First-principles data

crystal  space group  theory  result
FeK2O3  C2/c  r²SCAN+U  largest sphere-integrated spin magnetic moment 3.12 μ_B
Ti2TaGe2  P4/mbm  r²SCAN  400–700 nm absorption cross section per volume of a sphere in water in the small-particle limit 14 μm²/μm³; 700–1350 nm absorption cross section per volume of a sphere in water in the small-particle limit 5.1 μm²/μm³
NpNaK2O4  P2/m  r²SCAN shifted to the HSE06 gap  n (λ = 589 nm, E at 54° to c) 1.71; refractive index at 589 nm for light polarized at 36° to a 1.88; refractive index n along [010] at λ = 589 nm 1.98
NaTi2As3O12  R-3c  r²SCAN  abs(C_Q) for Ti 0.359 MHz; Ti NQR frequency ν_NQR (highest line) 0.077 MHz; electric field gradient V_zz at As 3.25 ×10²¹ V/m²; η_Q(As) 0.42; abs(C_Q) for As 24.4 MHz; As NQR frequency ν_NQR (highest line) 12.6 MHz